Calculated properties

## BaCa3Zn (P2_1/m, No. 11)
r2SCAN results
electrons per atom (filled shells, Ba 5p): 6.0
band centre from the Fermi level (filled shells, Ba 5p): -14.63 eV
electrons per atom (filled shells, Zn 3d): 10
band centre from the Fermi level (filled shells, Zn 3d): -7.36 eV

## Cu2Se2SnTe2Zn (C2, No. 5)
r2SCAN+rVV10 results
electrons per atom (filled shells, Cu 3d): 9.8
band centre from the valence band top (filled shells, Cu 3d): -2.24 eV
electrons per atom (filled shells, Zn 3d): 10
band centre from the valence band top (filled shells, Zn 3d): -7.52 eV
electrons per atom (filled shells, Sn 5s): 1.4
band centre from the valence band top (filled shells, Sn 5s): -8.43 eV

## V8Ga2Al (C2/m)
r2SCAN results
electrons per atom (filled shells, V 3d): 3.9
band centre from the Fermi level (filled shells, V 3d): -1.57 eV
electrons per atom (filled shells, Ga 4s): 1.2
band centre from the Fermi level (filled shells, Ga 4s): -7.11 eV
electrons per atom (filled shells, Ga 4p): 2.7
band centre from the Fermi level (filled shells, Ga 4p): -2.88 eV

## In2Pt3Sn2 (C2/m, No. 12)
r2SCAN results
electrons per atom (filled shells, Pt 5d): 9.0
band centre from the Fermi level (filled shells, Pt 5d): -3.58 eV
electrons per atom (filled shells, In 5s): 1.2
band centre from the Fermi level (filled shells, In 5s): -5.76 eV
electrons per atom (filled shells, In 5p): 1.9
band centre from the Fermi level (filled shells, In 5p): -3.90 eV

## Rb2TcOCl5 (I4mm)
r2SCAN+rVV10 results
electrons per atom (filled shells, Rb 4p): 6.0
band centre from the valence band top (filled shells, Rb 4p): -9.79 eV
electrons per atom (filled shells, Tc 4d): 4.9
band centre from the valence band top (filled shells, Tc 4d): -4.01 eV
electrons per atom (filled shells, O 2p): 4.4
band centre from the valence band top (filled shells, O 2p): -5.45 eV

## CaGe2IrPd (I-4m2, No. 119)
r2SCAN results
electrons per atom (filled shells, Ir 5d): 8.2
band centre from the Fermi level (filled shells, Ir 5d): -3.13 eV
electrons per atom (filled shells, Pd 4d): 9.3
band centre from the Fermi level (filled shells, Pd 4d): -4.04 eV
electrons per atom (filled shells, Ge 4s): 1.5
band centre from the Fermi level (filled shells, Ge 4s): -9.45 eV

## TbZn3 (Pnma, No. 62)
r2SCAN results
electrons per atom (filled shells, Tb 5d): 2.9
band centre from the Fermi level (filled shells, Tb 5d): -2.00 eV
electrons per atom (filled shells, Zn 3d): 9.9
band centre from the Fermi level (filled shells, Zn 3d): -7.30 eV

## AlBa2SnTe5 (Cmc2_1, No. 36)
r2SCAN+rVV10 results
electrons per atom (filled shells, Te 5s): 1.8
band centre from the Fermi level (filled shells, Te 5s): -10.67 eV
electrons per atom (filled shells, Te 5p): 4.8
band centre from the Fermi level (filled shells, Te 5p): -2.03 eV

## Cs2CeUSe6 (Fm-3m)
r2SCAN+rVV10 results
electrons per atom (filled shells, U 5f): 2.8
band centre from the valence band top (filled shells, U 5f): -1.61 eV
electrons per atom (filled shells, Se 4p): 4.4
band centre from the valence band top (filled shells, Se 4p): -2.02 eV

## BrCl5IrRb2 (I4mm, No. 107)
r2SCAN+rVV10 results
electrons per atom (filled shells, Cl 3p): 5.4
band centre from the Fermi level (filled shells, Cl 3p): -2.57 eV

## B2BaO6Ru (R-3c, No. 167)
r2SCAN results
electrons per atom (filled shells, Ba 5p): 5.9
band centre from the valence band top (filled shells, Ba 5p): -12.17 eV
electrons per atom (filled shells, Ru 4d): 5.8
band centre from the valence band top (filled shells, Ru 4d): -3.89 eV
electrons per atom (filled shells, B 2p): 1.0
band centre from the valence band top (filled shells, B 2p): -6.29 eV

## ordered Hf0.5Zr0.5Ge2 (Amm2, No. 38)
r2SCAN results
electrons per atom (filled shells, Hf 5d): 3.2
band centre from the Fermi level (filled shells, Hf 5d): -3.25 eV
electrons per atom (filled shells, Zr 4d): 3.2
band centre from the Fermi level (filled shells, Zr 4d): -2.94 eV
electrons per atom (filled shells, Ge 4s): 1.3
band centre from the Fermi level (filled shells, Ge 4s): -9.21 eV

## AgCl6RbY (C2, No. 5)
r2SCAN+rVV10 results
electrons per atom (filled shells, Rb 4p): 6.0
band centre from the valence band top (filled shells, Rb 4p): -8.90 eV
electrons per atom (filled shells, Ag 4d): 9.5
band centre from the valence band top (filled shells, Ag 4d): -3.06 eV
electrons per atom (filled shells, Y 4d): 1.6
electrons per atom (filled shells, Cl 3p): 5.5

## Rh2Sn7Y3 (Cmmm, No. 65)
r2SCAN results
electrons per atom (filled shells, Sn 5p): 2.7
band centre from the Fermi level (filled shells, Sn 5p): -3.23 eV

## Ti3Zn (Pm-3m, No. 221)
r2SCAN results
electrons per atom (filled shells, Ti 3d): 3.1
band centre from the Fermi level (filled shells, Ti 3d): -1.12 eV
electrons per atom (filled shells, Zn 3d): 9.9
band centre from the Fermi level (filled shells, Zn 3d): -6.94 eV

## N2PaSbTh (I4mm, No. 107)
r2SCAN results
electrons per atom (filled shells, Th 6d): 1.9
band centre from the valence band top (filled shells, Th 6d): -3.75 eV
electrons per atom (filled shells, Th 5f): 0.6
band centre from the valence band top (filled shells, Th 5f): -2.67 eV
electrons per atom (filled shells, Pa 6d): 2.1
band centre from the valence band top (filled shells, Pa 6d): -4.02 eV

## Ba2Br2Cu2O11Te4 (P-1, No. 2)
r2SCAN+U results
electrons per atom (filled shells, Te 5p): 1.9
band centre from the valence band top (filled shells, Te 5p): -4.76 eV
electrons per atom (filled shells, Br 4p): 5.7
band centre from the valence band top (filled shells, Br 4p): -1.19 eV
electrons per atom (filled shells, O 2p): 5.1
band centre from the valence band top (filled shells, O 2p): -3.24 eV

## Co2Ge2Th (I4/mmm, No. 139)
r2SCAN results
electrons per atom (filled shells, Ge 4s): 1.3
band centre from the Fermi level (filled shells, Ge 4s): -9.21 eV
electrons per atom (filled shells, Ge 4p): 2.9
band centre from the Fermi level (filled shells, Ge 4p): -3.39 eV

## Br3HgNa (P-1, No. 2)
r2SCAN+rVV10 results
electrons per atom (filled shells, Hg 5d): 10
band centre from the valence band top (filled shells, Hg 5d): -5.48 eV
electrons per atom (filled shells, Br 4p): 5.6
band centre from the valence band top (filled shells, Br 4p): -1.32 eV

## AlBaCu (P4/nmm, No. 129)
r2SCAN+rVV10 results
electrons per atom (filled shells, Ba 5p): 6.0
band centre from the Fermi level (filled shells, Ba 5p): -14.00 eV
electrons per atom (filled shells, Cu 3d): 9.8
band centre from the Fermi level (filled shells, Cu 3d): -3.32 eV
electrons per atom (filled shells, Al 3p): 2.6
band centre from the Fermi level (filled shells, Al 3p): -2.79 eV

## CoLiN (Pnma, No. 62)
r2SCAN results
electrons per atom (filled shells, Co 3d): 7.5
band centre from the valence band top (filled shells, Co 3d): -2.64 eV
electrons per atom (filled shells, N 2p): 4.4
band centre from the valence band top (filled shells, N 2p): -4.88 eV

## ordered Cs0.5Rb0.5InI3 (R3, No. 146)
r2SCAN+rVV10 results
electrons per atom (filled shells, In 5p): 1.5
electrons per atom (filled shells, I 5p): 5.4
band centre from the valence band top (filled shells, I 5p): -2.40 eV

## CN2Zr3 (P-3m1, No. 164)
r2SCAN results
electrons per atom (filled shells, Zr 4d): 2.5
band centre from the Fermi level (filled shells, Zr 4d): -4.14 eV
electrons per atom (filled shells, C 2p): 3.3
band centre from the Fermi level (filled shells, C 2p): -3.45 eV
electrons per atom (filled shells, N 2p): 4.2
band centre from the Fermi level (filled shells, N 2p): -5.10 eV

## Cs4SrMg3F12 (R-3m)
r2SCAN results
electrons per atom (filled shells, Cs 5p): 5.9
band centre from the valence band top (filled shells, Cs 5p): -4.45 eV
electrons per atom (filled shells, F 2p): 5.8
band centre from the valence band top (filled shells, F 2p): -0.93 eV

## Ag14Sn2Te9 (P-1, No. 2)
r2SCAN+rVV10 results
electrons per atom (filled shells, Ag 4d): 9.9
band centre from the valence band top (filled shells, Ag 4d): -4.47 eV
electrons per atom (filled shells, Sn 5s): 1.9
band centre from the valence band top (filled shells, Sn 5s): -6.32 eV
electrons per atom (filled shells, Sn 5p): 2.1
electrons per atom (filled shells, Te 5s): 1.8

## SbTi2Zr (Cmcm, No. 63)
r2SCAN results
electrons per atom (filled shells, Sb 5p): 3.7
band centre from the Fermi level (filled shells, Sb 5p): -3.94 eV

## TiCuSn (I4/mmm)
r2SCAN results
electrons per atom (filled shells, Ti 3d): 3.0
band centre from the Fermi level (filled shells, Ti 3d): -1.47 eV
electrons per atom (filled shells, Cu 3d): 9.7
band centre from the Fermi level (filled shells, Cu 3d): -3.20 eV
electrons per atom (filled shells, Sn 5s): 1.4
band centre from the Fermi level (filled shells, Sn 5s): -8.01 eV

## InS3ScZn (Cmcm, No. 63)
r2SCAN results
electrons per atom (filled shells, Zn 3d): 10
band centre from the valence band top (filled shells, Zn 3d): -7.17 eV
electrons per atom (filled shells, Sc 3d): 1.6
electrons per atom (filled shells, In 5s): 1.9
band centre from the valence band top (filled shells, In 5s): -3.03 eV
electrons per atom (filled shells, In 5p): 0.9

## AuBaGe2In (I4mm, No. 107)
r2SCAN results
electrons per atom (filled shells, In 5p): 2.3
band centre from the Fermi level (filled shells, In 5p): -3.37 eV
electrons per atom (filled shells, Ge 4s): 1.6
band centre from the Fermi level (filled shells, Ge 4s): -8.11 eV
electrons per atom (filled shells, Ge 4p): 3.0
band centre from the Fermi level (filled shells, Ge 4p): -2.85 eV

## BiCrI6 (C2, No. 5)
r2SCAN+U+rVV10 results
electrons per atom (filled shells, Bi 6s): 2.0
band centre from the valence band top (filled shells, Bi 6s): -10.19 eV
electrons per atom (filled shells, Bi 6p): 2.3
electrons per atom (filled shells, Cr 3d): 4.7
band centre from the valence band top (filled shells, Cr 3d): -2.39 eV
electrons per atom (filled shells, I 5p): 5.2

## ordered PbZr0.6Ti0.4O3 (Cmm2, No. 35)
r2SCAN results
electrons per atom (filled shells, Pb 6s): 1.8
band centre from the valence band top (filled shells, Pb 6s): -5.69 eV
electrons per atom (filled shells, Pb 6p): 0.9
band centre from the valence band top (filled shells, Pb 6p): -3.20 eV
electrons per atom (filled shells, Zr 4d): 1.8
band centre from the valence band top (filled shells, Zr 4d): -3.43 eV

## Co4Ga11Mn9 (Cm, No. 8)
r2SCAN results
electrons per atom (filled shells, Ga 4p): 2.5
band centre from the Fermi level (filled shells, Ga 4p): -4.03 eV